DFT results

## Al2O3 (amorphous, 7.2 surface OH per nm²), surface Al atom (bonded to 4 O, and to O of the adsorbate; 1.7 Å below the adsorbate-free surface's top heavy atom) beside intact adsorbed Hf(OtBu)4, at a coverage of 0.45/nm²
HSE06 ΔSCF on r2SCAN+rVV10 geometries results
remark: its lab check passed, but had no case like this; one small patch, and a learned potential made the glass; the surface is metastable, as it has a lower form; partly dissociated, with a bond stretched by over 18%; its calibration, in a metal, may not carry over; a bond of the surface opens
Al 2p3/2 core ionization energy (relative to the vacuum level of the surface with no adsorbate, calibrated using one experimental peak): 79.59 eV